Computed values

r2SCAN meta-GGA run on Zn solute at the Σ9(221)[1-10] STGB in bcc Mo, solute swapped for a Mo atom 2.3 Å from the plane of the boundary, one per 0.89 nm² of boundary area (remark: this method missed its lab check) finished: dopant or impurity segregation energy, bulk Mo substitutional site as zero (negative if trapped) = -0.46 eV